DFT results

## Hg4SSe2Te (space group Pmm2, no. 25), substitutional Zn on the Hg site (next to 2 Se and 2 Te), 1 in 16
DFT-r2SCAN results
a: 4.374 angstrom
b-axis length: 8.728 angstrom
lattice parameter c: 6.185 angstrom
⟨d⟩ from the doped site to its 4 NNs: 2.556 angstrom
relative variation of the volume per atom: -1.488 %

## intermetallic MgHfSn2 (space group R-3m, no. 166)
PET-OMAD-S (machine-learned potential) results
remark: without LO-TO splitting
highest-frequency Γ mode without LO–TO splitting: 252 cm-1

## Na2Li2SrP2 (space group R-3m), neutral P vacancy, 49-atom cell
DFT-r2SCAN results
average nearest-neighbor outward relaxation at the defect site: 0.124 angstrom
maximum host-atom displacement: 0.139 angstrom

## tin zirconium bromide SnZrBr6 (space group R-3, no. 148), (11-20)-oriented surface, 17.1 Å film
HISS results
ionization potential: 7.54 eV

## Ag2InBS4 (space group I-4), (100) surface, 13.9 Å film
HISS results
ionization potential: 6.10 eV

## Ag5Cu4 (space group P31m), neutral Cu-on-Ag antisite (next to 6 Ag and 6 Cu), 27-atom cell
DFT-r2SCAN results
average nearest-neighbor outward relaxation at the defect site: -0.054 angstrom
maximum host-atom displacement: 0.124 angstrom

## intermetallic Y3ScAl4 (space group P4/mmm, no. 123), (110)-oriented surface, 4.9 Å film
DFT-r2SCAN results
WF: 3.11 eV

## RbLi2F3 (space group Immm)
mBEEF results
remark: doubtful: it includes the strain energy of another functional's geometry
E_form: -3.07 eV atom⁻¹

## Ba3SiO5 (space group I4/mcm, no. 140), substitutional Na on the Ba site (10-fold site), 1 in 12
DFT-HSE06 results
remark: doubtful: the run may have ended in a false, metastable or unconverged electronic or spin state
computed widest DOS gap near the Fermi level E_F: 4.740 eV
computed HOMO-LUMO gap: 0.000 eV
maximum spin magnetic moment on a single atom: 0.272 μB

## intermetallic AuSn, slab cut parallel to the (110) plane, about 15 Å thick, with Ni for the outermost Au
DFT-PBEsol results
average nearest-neighbor distance: 2.752 angstrom
distance between the outermost atomic planes: 12.28 angstrom
distance from a substituent to the closest unsubstituted atom of the slab: 2.517 angstrom

## intermetallic ZrPdIn5 (space group P4/mmm, no. 123), neutral Zr antisite on the Pd site, 28-atom cell
DFT (LDA) results
electronic density of states near the Fermi level (within about 0.4 eV): 0.507 states/eV per atom

## Pd3CuZn2 (space group P4/mmm)
optB88-vdW results
electronic density of states near the Fermi level (within about 0.4 eV): 0.285 states/eV per atom